{"formula": "orthorhombic Al3As2Sb", "sg": "Imm2", "case": "sheared by +3.38% between the [100] and [001] axes", "xc": "DFT (PBE)", "average nearest-neighbor distance ⟨d_NN⟩ [angstrom]": 2.512, "minimum distance from As to its nearest neighbors [angstrom]": 2.487, "longest As bond length in the first coordination shell [angstrom]": 2.531}
{"formula": "hexagonal Hf3Co3Ge2Si", "sg": "P-6", "case": "constrained to the Ti3Co3Ge2Si lattice", "xc": "DFT (PBEsol)", "average nearest-neighbor distance ⟨d_NN⟩ [angstrom]": 2.409, "mean distance between the hafnium site and the 15 closest atoms [angstrom]": 2.832}
{"formula": "GaAl3O6", "sg": "Pm", "case": "+2.4% biaxial strain in the (001) plane, other dimensions held", "xc": "DFT (PBEsol)", "average nearest-neighbor distance ⟨d_NN⟩ [angstrom]": 1.909, "minimum distance from O to its nearest neighbors [angstrom]": 1.769, "longest O bond length in the first coordination shell [angstrom]": 2.059}
{"formula": "tetragonal W3MoO12", "sg": "P4mm", "case": "at 8 GPa", "xc": "DFT (PBEsol)", "remark": "doubtful", "average nearest-neighbor distance ⟨d_NN⟩ [angstrom]": 1.803, "minimum distance from Mo to its nearest neighbors [angstrom]": 1.702}